When In2CS (space group I-42d) (+1.5% uniaxial strain along [110]) is calculated with HSE06, the mean transverse strain is -0.456 %.